crystal; space group; method; d_NN(V–F) [Å]; d_NN(V–Cl) [Å]
VCl2F; C2/m; r2SCAN+U+rVV10; 1.93; 2.35